According to LDA, the (110) surface of ZnSiSb2 (space group I-42d) (10.7 Å film) has an ionisation energy of 4.87 eV.

At the WC level, a (110) thin film of AsRhTi (thickness ≈ 8 Å, indices referred to the ordered cell) shows an ionisation energy of 3.99 eV.

According to OFR2, the (100) face of K₂NaO₄Sb (space group I-4) (15.3-Å-thick slab) has an ionisation energy of 5.89 eV.

According to GGA-PBEsol, the (010) face of BCuSSe (space group Cc) (10.8-Å-thick slab) has an ionisation energy of 5.21 eV.

According to r²SCAN, the (11-20) face of CaRhSb₂ (space group R3m) (8.5-Å-thick slab) has an ionisation energy of 3.86 eV.

At the HSE level, the (100) surface of ZrTiO4 (space group P-421m) (7.1 Å film) shows an ionisation energy of 8.61 eV.

According to r²SCAN, the (11-20) face of BiGeNaTe₃ (space group P3m1) (4.3-Å-thick slab) has an ionisation energy of 4.75 eV.

At the optB86b-vdW level, the (110) face of N₂OTaY (space group Pmc2₁) (12.5-Å-thick slab) shows an ionisation energy of 5.97 eV.

At the r²SCAN level, a (100) thin film of CdK₂SiTe₄ (thickness ≈ 13 Å, indices referred to the ordered cell, Se substituted for the outermost Te) shows an ionisation energy of 5.47 eV.

At the r²SCAN level, the (010) face of GeMn₂O₄ (space group Pbam) (9.3-Å-thick slab) (remark: not the ground state) shows an ionisation energy of 4.22 eV.

At the HSE level, the (110) face of CuH₂K (space group C2/m) (12.5-Å-thick slab) shows an ionisation energy of 3.80 eV.

At the r²SCAN level, a 2D slab of As₂F₁₂Zn (space group P-1) (number of layers: 2) shows an ionisation energy of 11.26 eV.

According to HSE, a (11-20) film of SrHgO2 (about 12 Å thick, with Mg for the outermost Hg) has an ionisation energy of 5.21 eV.

At the LDA level, a (001) thin film of Br₂Ga (approx. thickness 10 Å, I instead of the outermost Br) shows an ionisation energy of 6.49 eV.

At the r²SCAN level, a 2D slab of GeSbTe (space group Pnna) (1 ML) shows an ionisation energy of 5.21 eV.

At the HSE level, the (110) face of Cd₂HgSSe₂ (space group Cmc2₁) (12.8-Å-thick slab) shows an ionisation energy of 6.26 eV.

At the HSE level, the (100) face of CsRbS₄Sb₂ (space group C2) (11.8-Å-thick slab) shows an ionisation energy of 5.06 eV.

At the rSCAN level, a 2D slab of matlockite-type BiClO (1 ML) shows an ionisation energy of 7.74 eV.

At the HSEsol level, the (010) face of NiO₆V₂ (space group Amm2) (8.0-Å-thick slab) shows an ionisation energy of 8.17 eV.

At the HSE level, the (001) face of scheelite-type O₄ScV (10.5-Å-thick slab) shows an ionisation energy of 8.93 eV.

According to r2SCAN+D3(BJ), a 2D slab of GeI₂La₂ (space group P-3m1) (number of layers: 3) has an ionisation energy of 5.06 eV.

According to WC, the (001) face of CaF₆Sn (space group Fm-3m) (8.4-Å-thick slab) has an ionisation energy of 9.25 eV.

At the r2SCAN+rVV10 level, a 2D slab of F₈Ge₂Sn (space group C2/m) (number of layers: 2) shows an ionisation energy of 7.38 eV.

According to HSEsol, the (001) face of Br₃CsZn (space group C2/m) (11.6-Å-thick slab) has an ionisation energy of 7.25 eV.

At the r2SCAN+D3(BJ) level, a 2D slab of Bi₅S₃SbTe₆ (space group Cm) (number of layers: 2) (remark: doubtful) shows an ionisation energy of 4.93 eV.

According to HSE12s, the (11-20) face of BiCdCl₆K (space group P312) (13.8-Å-thick slab) has an ionisation energy of 8.00 eV.

At the LDA level, a (110) thin film of I₃InMn (thickness ≈ 8 Å, indices referred to the ordered cell, Cl substituted for the outermost I) shows an ionisation energy of 5.76 eV.

According to vdW-DF-cx, a 2D slab of CaMgP₂Se₆ (space group R3) (number of layers: 2) has an ionisation energy of 6.21 eV.

According to optB88-vdW, a 2D slab of Pt₂S₂Se₄Zr (space group Cm) (number of layers: 4) (remark: doubtful) has an ionisation energy of 5.75 eV.

According to r²SCAN, the (001) face of ferrous pseudobrookite (FeO₅Ti₂) (20.0-Å-thick slab) has an ionisation energy of 3.73 eV.

According to HSE12, the (100) face of AgS₂Sb (space group P2/c) (9.8-Å-thick slab) has an ionisation energy of 5.87 eV.

According to SOGGA, the (100) surface of CsAlSe2 (space group C2/c) (10.6 Å film) has an ionisation energy of 4.62 eV.